Calculated properties

Within r2SCAN on HSE06 geometries, a B–vacancy defect pair (BGa–VGa) in GaN (charge -1, spin 1, about C1 symmetry, nucleus: Ga with 4 N at 1.93 to 1.99 Å, 1.99 Å from the atom with the most spin) is found to have a ⁶⁹Ga quadrupole coupling constant of 16.9 MHz and a local spin population from Voronoi analysis of -0.009 electrons. A Ga vacancy (VGa) in monoclinic Ga2O3 (charge +2, spin 3/2, on the Ga site with 4 O at a mean 1.84 Å, about C1 symmetry, nucleus: Ga with 6 O at 1.92 to 2.09 Å, 2.0 Å from the atom with the most spin) was studied in HSE06 (remark: a lower, rearranged state exists; the state is in doubt; the ground state is unsure), where its ⁶⁹Ga quadrupole coupling constant equals 12.2 MHz, its quadrupolar asymmetry parameter η_Q equals 0.16, its local spin population from Voronoi analysis equals -0.007 electrons, its site-projected net spin of s character (PAW sphere) equals -0.005 electrons and its atomic p spin population ρ_p (PAW sphere) equals -0.008 electrons. Within HSE06, a F–N defect pair (FO–NO) in ZnGaInO4 [P2/m] (Ga and Zn ordered in rows, charge +1, spin 1/2, on the O site with 2 Ga and 2 Zn at a mean 2.03 Å and the O site with 3 In and 1 Zn at a mean 2.12 Å, about Cs symmetry, nucleus: Ga with 4 O at 1.87 to 2.21 Å and 1 N at 1.92 Å, 1.92 Å from the atom with the most spin, mean of 2 alike) is found to have a ⁶⁹Ga quadrupole coupling constant of 22.3 MHz, a quadrupolar asymmetry parameter η_Q of 0.76, a local spin population from Voronoi analysis of -0.007 electrons, a site-projected net spin of s character (PAW sphere) of -0.007 electrons, an atomic p spin population ρ_p (PAW sphere) of -0.009 electrons and a d-orbital spin population in the atom's PAW sphere of 0.004 electrons.